Relaxed structures from a DFT study of one H2 molecule in amorphous GeSe2

They can include metastable forms, forms that only their symmetry keeps from distorting, and reference structures, such as a clean host or a free molecule. Many lattices were held, and may come from another functional. Learned potentials proposed many of the starting structures, and made any amorphous part.

A cell of the film with one added H2 (34 Ge, 2 H and 68 Se atoms), relaxed in r2SCAN+rVV10:
104
Lattice="14.7423 -0.069 0.022 -0.0664 14.4732 -0.4924 0.0221 -0.4959 14.7514" pbc="T T T"
Se 14.593 9.947 -0.256
Se 4.913 13.569 -0.067
Se 5.626 2.906 0.189
Se 2.683 5.629 0.264
Se 10.636 1.807 0.742
Se 6.308 6.357 0.662
Se 3.663 9.727 0.72
Ge 6.89 12.636 0.815
Se 2.34 1.76 1.086
Se 10.163 5.861 1.199
Ge 1.479 10.406 1.417
Ge 4.631 1.189 1.519
Ge 4.294 6.179 1.919
Ge 10.326 3.699 2.164
Ge 7.998 5.718 2.216
Se 6.326 10.804 2.236
Se 1.929 12.63 2.181
Se 8.345 13.827 2.265
Ge 3.451 8.366 2.665
Se 13.04 11.523 2.654
H 0.846 5.174 3.005
Se 1.118 8.704 3.05
Se 8.126 3.526 3.096
Se 9.907 10.323 3.263
Se 13.949 0.802 3.439
Ge 14.655 13.079 3.357
Ge 8.065 11.782 3.478
Se 12.245 3.722 3.562
H 1.069 4.761 3.587
Se 5.207 1.291 3.762
Se 4.69 4.792 3.78
Se 7.918 7.467 3.769
Se 11.832 7.63 4.386
Ge 11.433 11.722 4.378
Ge 2.984 0.535 4.534
Se 4.698 8.875 4.638
Se 10.724 13.993 4.702
Ge 11.855 5.406 5.186
Ge 4.823 6.594 5.348
Ge 14.683 1.101 5.713
Se 7.438 11.926 5.743
Se 0.213 13.306 5.68
Se 1.869 2.483 5.76
Ge 8.448 6.69 5.926
Se 3.867 13.731 5.918
Ge 8.88 13.726 6.223
Se 13.929 5.425 6.335
Se 7.633 1.248 6.377
Se 9.91 4.866 6.434
Ge 11.275 8.698 6.458
Se 12.143 10.908 6.5
Se 2.892 6.114 6.591
Se 8.97 8.771 6.897
Se 6.44 6.011 6.987
Se 12.971 1.72 7.254
Ge 5.557 0.528 7.495
Ge 13.733 3.814 8.029
Se 9.859 13.419 8.388
Se 4.5 2.522 8.462
Ge 3.287 7.417 8.521
Se 12.399 8.052 8.46
Se 1.128 8.339 8.568
Se 5.04 9.047 8.59
Se 6.099 13.479 8.672
Se 1.256 3.743 8.771
Se 2.601 11.986 9.18
Se 8.367 2.432 9.308
Se 8.977 6.174 9.681
Ge 11.35 6.311 9.694
Se 12.18 4.105 9.785
Ge 8.137 0.131 9.875
Se 3.837 5.983 10.337
Ge 4.02 10.417 10.259
Se 8.876 9.928 10.585
Ge 1.694 5.074 10.727
Se 0.251 0.051 10.784
Ge 4.418 2.306 10.827
Ge 0.934 8.633 10.896
Se 14.039 10.289 11.028
Ge 2.2 13.483 10.99
Ge 9.375 7.771 11.416
Se 5.594 11.755 11.429
Ge 8.008 2.616 11.626
Se 11.686 0.965 11.802
Se 5.945 3.792 11.899
Se 0.2 6.542 11.871
Se 11.631 7.249 11.882
Se 2.359 3.026 12.037
Se 2.958 9.177 11.985
Se 4.256 0.279 12.063
Se 8.04 0.318 12.253
Ge 7.235 10.305 12.258
Ge 13.733 0.322 12.813
Se 9.409 4.02 12.896
Se 6.239 8.265 12.896
Ge -0.025 11.394 13.023
Se 2.037 12.56 13.158
Ge 11.121 2.519 13.501
Se 8.336 7.391 13.488
Se 13.084 3.858 13.725
Se 13.075 12.905 13.67
Se 8.457 11.515 13.864
Se 14.359 2.027 14.435
Ge 3.382 2.933 14.47

A cell of the film with one added H2 (34 Ge, 2 H and 68 Se atoms), relaxed in r2SCAN+rVV10:
104
Lattice="14.7423 -0.069 0.022 -0.0664 14.4732 -0.4924 0.0221 -0.4959 14.7514" pbc="T T T"
Se 14.592 9.911 -0.246
Se 4.929 13.553 -0.097
Se 5.6 2.903 0.15
Se 2.621 5.586 0.333
Se 6.285 6.346 0.66
Se 3.661 9.704 0.724
Se 10.603 1.8 0.771
Ge 6.903 12.625 0.8
Se 2.329 1.713 1.054
Se 10.146 5.858 1.18
Ge 1.478 10.38 1.424
Ge 4.628 1.172 1.481
Ge 4.28 6.159 1.933
Ge 10.319 3.71 2.172
Ge 7.987 5.724 2.211
Se 6.34 10.795 2.224
Se 1.936 12.612 2.168
Se 8.354 13.819 2.253
Ge 3.453 8.354 2.673
Se 13.05 11.518 2.653
Se 8.125 3.543 3.117
Se 1.123 8.69 3.071
Se 9.924 10.326 3.265
Ge 14.665 13.08 3.341
Se 13.954 0.798 3.416
Se 12.259 3.743 3.543
Ge 8.075 11.776 3.469
Se 5.218 1.3 3.717
Se 4.703 4.794 3.803
Se 7.935 7.48 3.758
Se 11.848 7.653 4.377
Ge 11.447 11.729 4.379
Ge 3.006 0.535 4.501
Se 4.718 8.885 4.628
Se 10.736 13.996 4.703
Ge 11.873 5.426 5.167
Ge 4.84 6.611 5.354
Ge 14.712 1.111 5.681
Se 1.899 2.496 5.692
Se 7.451 11.919 5.736
Se 0.235 13.315 5.657
Ge 8.464 6.697 5.914
Se 3.926 13.714 5.857
Ge 8.893 13.716 6.223
Se 13.949 5.442 6.311
Se 7.658 1.241 6.366
Se 9.933 4.878 6.42
Ge 11.286 8.709 6.454
Se 12.157 10.917 6.504
Se 2.9 6.132 6.586
Se 8.981 8.778 6.889
Se 6.459 6.027 6.989
Se 13.006 1.727 7.229
Ge 5.576 0.528 7.475
Ge 13.752 3.827 8.002
H 2.102 0.257 8.244
Se 4.544 2.537 8.433
Se 9.86 13.4 8.394
Ge 3.275 7.431 8.52
Se 12.398 8.051 8.46
Se 1.107 8.336 8.57
Se 5.019 9.065 8.588
H 1.642 0.673 8.669
Se 1.273 3.77 8.746
Se 6.094 13.472 8.655
Se 2.558 11.973 9.182
Se 8.385 2.412 9.313
Se 8.978 6.151 9.66
Ge 11.35 6.3 9.683
Se 12.198 4.1 9.761
Ge 8.133 0.111 9.874
Se 3.835 5.989 10.329
Ge 3.993 10.421 10.263
Se 8.857 9.902 10.562
Ge 1.695 5.079 10.718
Ge 4.385 2.292 10.797
Se 0.156 0.01 10.852
Ge 0.913 8.63 10.899
Se 14.008 10.278 11.048
Ge 2.139 13.464 10.994
Ge 9.358 7.747 11.399
Se 5.582 11.754 11.419
Ge 7.977 2.598 11.621
Se 11.637 0.915 11.855
Se 5.913 3.777 11.87
Se 0.19 6.531 11.866
Se 11.614 7.229 11.876
Se 4.203 0.266 12.032
Se 2.331 3.025 12.02
Se 2.938 9.172 11.986
Ge 7.224 10.297 12.24
Se 7.992 0.301 12.251
Ge 13.674 0.281 12.892
Se 9.363 3.997 12.913
Se 6.219 8.263 12.887
Ge 14.694 11.301 13.071
Se 2.017 12.535 13.161
Ge 11.077 2.499 13.523
Se 8.311 7.368 13.467
Se 13.041 3.837 13.731
Se 8.462 11.498 13.842
Se 13.061 12.866 13.766
Se 14.317 2.016 14.47
Ge 3.348 2.917 14.464

A cell of the film with one added H2 (34 Ge, 2 H and 68 Se atoms), relaxed in r2SCAN+rVV10:
104
Lattice="14.7423 -0.069 0.022 -0.0664 14.4732 -0.4924 0.0221 -0.4959 14.7514" pbc="T T T"
Se 14.622 9.938 -0.268
H 11.138 9.912 -0.061
Se 4.885 13.555 -0.079
Se 5.592 2.893 0.185
Se 2.629 5.597 0.318
Se 6.293 6.34 0.638
Se 10.635 1.801 0.718
Se 3.69 9.714 0.712
Ge 6.858 12.638 0.823
Se 2.308 1.732 1.08
Se 10.16 5.862 1.177
Ge 1.508 10.405 1.399
Ge 4.599 1.17 1.511
Ge 4.291 6.163 1.916
Ge 10.328 3.697 2.135
Ge 7.994 5.711 2.189
Se 1.936 12.633 2.165
Se 6.295 10.822 2.263
Se 8.323 13.838 2.26
Se 13.04 11.517 2.629
Ge 3.465 8.359 2.66
Se 1.135 8.712 3.038
Se 8.13 3.52 3.071
Se 9.893 10.339 3.234
Ge 14.656 13.072 3.337
Se 13.944 0.791 3.412
Se 12.246 3.723 3.536
Ge 8.052 11.796 3.48
Se 5.195 1.279 3.748
Se 7.907 7.462 3.741
Se 4.697 4.785 3.78
Ge 11.428 11.73 4.347
Se 11.813 7.634 4.356
Ge 2.979 0.527 4.54
Se 4.699 8.87 4.64
Se 10.729 14.004 4.675
Ge 11.849 5.409 5.156
Ge 4.829 6.589 5.346
Ge 14.678 1.103 5.684
Se 1.861 2.489 5.735
Se 0.212 13.309 5.659
Se 7.463 11.938 5.756
Ge 8.447 6.69 5.9
Se 3.871 13.735 5.926
Ge 8.896 13.75 6.213
Se 13.929 5.44 6.296
Se 7.637 1.264 6.365
Se 9.908 4.868 6.41
Ge 11.266 8.705 6.429
Se 12.137 10.913 6.468
Se 2.897 6.104 6.586
Se 8.962 8.773 6.871
Se 6.449 6.011 6.98
Se 12.96 1.736 7.21
Ge 5.567 0.535 7.492
Ge 13.736 3.825 7.989
Se 12.395 8.064 8.431
Se 9.891 13.464 8.373
Se 4.506 2.528 8.457
Ge 3.288 7.409 8.515
Se 1.129 8.334 8.555
Se 5.043 9.035 8.586
Se 1.253 3.739 8.745
Se 6.123 13.482 8.663
Se 2.602 11.973 9.157
Se 8.358 2.449 9.307
Se 12.169 4.111 9.734
Se 8.976 6.197 9.665
Ge 11.349 6.321 9.664
Ge 8.152 0.144 9.868
Ge 4.018 10.41 10.249
Se 3.831 5.974 10.332
Se 8.916 9.951 10.611
Se 0.225 0.029 10.745
Ge 1.686 5.064 10.711
Ge 4.405 2.303 10.822
Ge 0.929 8.626 10.882
Se 14.028 10.276 11.014
Ge 2.181 13.473 10.957
Ge 9.39 7.777 11.415
Se 5.593 11.751 11.412
Ge 7.992 2.621 11.623
Se 11.67 0.96 11.771
Se 5.926 3.786 11.907
Se 0.195 6.535 11.855
Se 11.647 7.238 11.858
Se 4.237 0.267 12.04
Se 2.341 3.019 12.027
Se 2.949 9.179 11.976
Se 8.037 0.323 12.246
Ge 7.234 10.306 12.253
Ge 13.712 0.3 12.777
Se 9.406 4.022 12.881
Se 6.24 8.253 12.854
Ge -0.034 11.382 13.006
Se 2.016 12.565 13.13
Ge 11.115 2.512 13.476
Se 8.328 7.379 13.474
Se 13.05 12.885 13.636
Se 13.083 3.843 13.694
Se 8.43 11.509 13.882
H 11.291 9.65 13.994
Se 14.349 2.002 14.397
Ge 3.346 2.916 14.475

A cell of the film with one added H2 (34 Ge, 2 H and 68 Se atoms), relaxed in r2SCAN+rVV10:
104
Lattice="14.7423 -0.069 0.022 -0.0664 14.4732 -0.4924 0.0221 -0.4959 14.7514" pbc="T T T"
H 11.49 9.757 -0.252
Se 14.612 9.912 -0.25
H 10.823 10.093 -0.274
Se 4.897 13.532 -0.065
Se 5.587 2.874 0.212
Se 2.614 5.562 0.354
Se 10.632 1.79 0.738
Se 6.284 6.329 0.664
Se 3.669 9.691 0.732
Ge 6.869 12.608 0.832
Se 2.306 1.694 1.098
Se 10.151 5.854 1.182
Ge 1.489 10.378 1.429
Ge 4.601 1.143 1.532
Ge 4.281 6.137 1.942
Ge 10.332 3.694 2.147
Ge 7.99 5.7 2.21
Se 1.923 12.608 2.189
Se 6.311 10.779 2.258
Se 8.322 13.807 2.278
Ge 3.453 8.334 2.679
Se 13.027 11.508 2.651
Se 8.139 3.509 3.093
Se 1.122 8.681 3.067
Se 9.895 10.317 3.271
Se 13.929 0.78 3.429
Ge 14.643 13.063 3.355
Se 12.263 3.731 3.532
Ge 8.048 11.765 3.497
Se 5.191 1.255 3.769
Se 4.709 4.766 3.805
Se 7.928 7.449 3.765
Se 11.838 7.634 4.377
Ge 11.421 11.72 4.376
Ge 2.968 0.514 4.552
Se 4.708 8.852 4.645
Se 10.71 13.99 4.702
Ge 11.868 5.405 5.164
Ge 4.843 6.575 5.365
Ge 14.668 1.095 5.699
Se 1.852 2.48 5.742
Se 0.203 13.302 5.677
Se 7.43 11.916 5.764
Ge 8.464 6.67 5.921
Se 3.848 13.727 5.948
Ge 8.873 13.719 6.233
Se 13.942 5.425 6.312
Se 7.624 1.238 6.385
Se 9.932 4.852 6.42
Ge 11.28 8.695 6.452
Se 12.141 10.908 6.498
Se 2.913 6.084 6.604
Se 8.975 8.755 6.891
Se 6.464 5.996 6.999
Se 12.954 1.728 7.229
Ge 5.55 0.52 7.514
Ge 13.741 3.813 8.007
Se 9.865 13.418 8.394
Se 4.504 2.518 8.482
Ge 3.293 7.391 8.533
Se 12.406 8.044 8.453
Se 1.131 8.306 8.575
Se 5.043 9.024 8.599
Se 6.1 13.461 8.681
Se 1.259 3.729 8.758
Se 2.596 11.958 9.179
Se 8.353 2.415 9.322
Se 8.984 6.163 9.675
Ge 11.356 6.302 9.686
Se 12.189 4.098 9.764
Ge 8.136 0.112 9.887
Ge 4.017 10.395 10.263
Se 3.836 5.957 10.353
Se 8.889 9.913 10.603
Ge 1.689 5.049 10.727
Se 0.227 0.012 10.773
Ge 4.4 2.287 10.846
Ge 0.936 8.604 10.902
Se 14.034 10.253 11.033
Ge 2.18 13.456 10.985
Ge 9.38 7.749 11.422
Se 5.592 11.735 11.431
Ge 7.991 2.595 11.639
Se 11.665 0.929 11.793
Se 5.929 3.764 11.929
Se 0.201 6.517 11.879
Se 11.638 7.226 11.878
Se 2.339 3.006 12.049
Se 2.956 9.161 11.992
Se 4.234 0.251 12.065
Se 8.029 0.296 12.266
Ge 7.231 10.284 12.262
Ge 13.709 0.276 12.803
Se 9.409 3.999 12.888
Se 6.232 8.239 12.88
Ge 14.707 11.29 13.049
Se 2.016 12.542 13.156
Ge 11.113 2.49 13.49
Se 8.323 7.356 13.484
Se 13.082 3.819 13.705
Se 13.05 12.862 13.662
Se 8.439 11.494 13.878
Se 14.343 1.981 14.421
Ge 3.339 2.887 14.503

A cell of the film with one added H2 (34 Ge, 2 H and 68 Se atoms), relaxed in r2SCAN+rVV10:
104
Lattice="14.7423 -0.069 0.022 -0.0664 14.4732 -0.4924 0.0221 -0.4959 14.7514" pbc="T T T"
Se 14.591 9.981 -0.215
Se 4.913 13.598 -0.044
Se 5.621 2.94 0.223
Se 2.676 5.657 0.299
Se 6.298 6.396 0.696
Se 10.625 1.845 0.778
Se 3.658 9.755 0.757
Ge 6.89 12.666 0.841
Se 2.335 1.785 1.114
Se 10.158 5.901 1.217
Ge 4.627 1.215 1.546
Ge 1.479 10.444 1.458
Ge 4.285 6.207 1.956
Ge 10.326 3.745 2.192
Ge 7.996 5.761 2.241
Se 1.934 12.673 2.217
Se 6.329 10.834 2.265
Se 8.343 13.861 2.292
Ge 3.445 8.396 2.701
Se 13.046 11.577 2.682
H 0.77 5.084 3.022
Se 8.13 3.573 3.131
Se 1.116 8.748 3.097
Se 9.916 10.367 3.291
Ge 14.66 13.131 3.391
Se 13.955 0.853 3.472
H 1.085 4.643 3.537
Ge 8.067 11.816 3.506
Se 12.254 3.773 3.576
Se 5.207 1.32 3.787
Se 4.693 4.827 3.818
Se 7.936 7.509 3.796
Se 11.84 7.676 4.412
Ge 11.437 11.773 4.404
Ge 2.988 0.571 4.573
Se 4.713 8.911 4.659
Se 10.723 14.04 4.727
Ge 11.864 5.449 5.206
Ge 4.833 6.635 5.382
Ge 14.691 1.152 5.746
Se 0.219 13.356 5.712
Se 1.883 2.525 5.794
Se 7.446 11.962 5.774
Ge 8.459 6.723 5.952
Se 3.873 13.767 5.954
Ge 8.886 13.764 6.255
Se 7.639 1.284 6.405
Se 13.936 5.472 6.36
Se 9.922 4.9 6.454
Ge 11.28 8.744 6.483
Se 12.148 10.954 6.525
Se 2.896 6.16 6.619
Se 8.976 8.807 6.923
Se 6.451 6.05 7.018
Se 12.975 1.772 7.28
Ge 5.565 0.565 7.528
Ge 13.738 3.866 8.058
Se 9.877 13.466 8.417
Se 4.501 2.555 8.494
Se 12.399 8.1 8.491
Ge 3.284 7.455 8.556
Se 1.117 8.361 8.603
Se 5.031 9.09 8.624
Se 6.111 13.512 8.7
Se 1.261 3.793 8.799
Se 2.587 12.021 9.207
Se 8.368 2.467 9.34
Se 8.979 6.206 9.7
Ge 11.351 6.356 9.722
Se 12.19 4.153 9.817
Ge 8.147 0.164 9.905
Ge 4.008 10.457 10.291
Se 3.839 6.02 10.371
Se 8.86 9.958 10.603
Se 0.22 0.073 10.812
Ge 1.696 5.11 10.765
Ge 4.409 2.335 10.859
Ge 0.925 8.662 10.931
Ge 2.176 13.516 11.015
Se 14.027 10.315 11.063
Ge 9.362 7.802 11.438
Se 5.584 11.795 11.457
Ge 8 2.647 11.657
Se 11.673 1.001 11.837
Se 5.936 3.819 11.933
Se 0.198 6.572 11.912
Se 11.619 7.29 11.913
Se 2.945 9.219 12.019
Se 4.235 0.307 12.089
Se 2.35 3.059 12.069
Se 8.032 0.349 12.283
Ge 7.225 10.341 12.279
Ge 13.715 0.348 12.849
Se 9.399 4.054 12.927
Se 6.223 8.302 12.917
Ge 14.705 11.353 13.079
Se 2.019 12.597 13.185
Ge 11.111 2.554 13.537
Se 8.318 7.42 13.506
Se 13.059 12.93 13.704
Se 13.076 3.888 13.765
Se 8.454 11.542 13.886
Se 14.347 2.051 14.47
Ge 3.376 2.962 14.504

A cell of the film with one added H2 (34 Ge, 2 H and 68 Se atoms), relaxed in r2SCAN+rVV10:
104
Lattice="14.7423 -0.069 0.022 -0.0664 14.4732 -0.4924 0.0221 -0.4959 14.7514" pbc="T T T"
Se 14.57 9.869 -0.262
Se 4.881 13.468 -0.09
Se 5.588 2.807 0.194
Se 2.618 5.504 0.312
Se 6.277 6.257 0.629
Se 10.602 1.745 0.698
Se 3.644 9.639 0.711
Ge 6.859 12.548 0.8
Se 2.3 1.64 1.072
Se 10.14 5.801 1.154
Ge 1.459 10.312 1.416
Ge 4.591 1.078 1.51
Ge 4.276 6.075 1.909
Ge 10.322 3.643 2.119
Ge 7.981 5.642 2.179
Se 6.299 10.726 2.235
Se 1.922 12.528 2.214
Se 8.306 13.757 2.244
Ge 3.438 8.265 2.645
Se 13.03 11.452 2.65
Se 1.098 8.572 3.013
Se 8.133 3.457 3.074
Se 9.887 10.271 3.241
Se 13.923 0.724 3.397
Ge 14.639 13.012 3.359
Se 12.257 3.682 3.5
Ge 8.038 11.717 3.468
Se 5.177 1.185 3.749
Se 7.916 7.392 3.732
Se 4.689 4.701 3.774
Se 11.823 7.587 4.349
Ge 11.41 11.67 4.358
Ge 2.953 0.454 4.54
Se 4.704 8.78 4.603
Se 10.701 13.941 4.676
Ge 11.855 5.356 5.133
Ge 4.821 6.509 5.333
Ge 14.642 1.062 5.67
Se 1.837 2.432 5.717
Se 7.431 11.864 5.74
Se 0.167 13.283 5.682
H 1.776 10.326 5.775
Ge 8.444 6.611 5.888
Se 3.842 13.671 5.933
H 2.3 10.792 6.028
Ge 8.868 13.671 6.211
Se 13.925 5.394 6.289
Se 7.61 1.184 6.362
Se 9.921 4.799 6.39
Ge 11.254 8.643 6.424
Se 12.117 10.854 6.481
Se 2.885 6.036 6.574
Se 8.948 8.698 6.858
Se 6.444 5.933 6.967
Se 12.918 1.706 7.185
Ge 5.542 0.465 7.499
Ge 13.718 3.778 7.978
Se 12.374 8.003 8.431
Se 9.866 13.381 8.37
Se 4.486 2.462 8.459
Ge 3.264 7.334 8.51
Se 1.097 8.24 8.559
Se 5.008 8.973 8.573
Se 1.232 3.674 8.736
Se 6.098 13.407 8.663
Se 2.566 11.899 9.164
Se 8.335 2.369 9.299
Se 8.957 6.108 9.641
Se 12.17 4.057 9.741
Ge 11.328 6.256 9.657
Ge 8.131 0.066 9.866
Ge 3.985 10.334 10.245
Se 3.81 5.896 10.325
Se 8.846 9.858 10.56
Se 0.206 -0.049 10.749
Ge 1.662 4.989 10.709
Ge 4.376 2.231 10.822
Ge 0.905 8.542 10.886
Se 14.01 10.198 11.013
Ge 2.159 13.4 10.969
Ge 9.348 7.699 11.384
Se 5.559 11.675 11.411
Ge 7.971 2.549 11.615
Se 11.662 0.905 11.754
Se 11.607 7.185 11.85
Se 5.904 3.709 11.908
Se 0.174 6.456 11.867
Se 4.215 0.195 12.042
Se 2.32 2.947 12.027
Se 2.928 9.093 11.972
Se 8.022 0.251 12.244
Ge 7.203 10.225 12.233
Ge 13.691 0.233 12.777
Se 9.394 3.961 12.852
Se 6.206 8.18 12.856
Ge 14.682 11.239 13.027
Se 1.999 12.475 13.135
Ge 11.1 2.454 13.459
Se 8.303 7.306 13.451
Se 13.03 12.819 13.636
Se 13.073 3.776 13.692
Se 8.425 11.421 13.849
Se 14.325 1.93 14.403
Ge 3.342 2.826 14.476
